At the r2SCAN meta-GGA level, Bi2MnO6 (P-31m) (remark: not the ground state) shows a net magnetic moment of 0.3 μB per atom.

According to DFT-LDA, Ti3Mg2 (R-3m) has a net magnetic moment of 0.4 μB per atom.

According to r2SCAN meta-GGA, WMnBaO6 (P312) (-1% strain applied along the [11-20] axis) has a net magnetic moment of 0.3 μB per atom.

At the SOGGA11 level, Pt3Mn6W2Mo (C2/m) shows a net magnetic moment of 0.4 μB per atom.

At the DFT (PBEsol) level, VGdO4 (I41/amd) shows a net magnetic moment of 1.2 μB per atom.

According to HSE06 hybrid DFT, PdNiCo4Y6 (I4/mmm) (-2.4% strain applied along the [100] axis) has a net magnetic moment of 0.2 μB per atom.

At the DFT-LDA level, Ni2SiO4 (Fd-3m) (biaxially strained by +1.6% in the (110) plane) shows a net magnetic moment of 0.6 μB per atom.

According to DFT-LDA, K2MoBr6 (R-3) has a net magnetic moment of 0.2 μB per atom.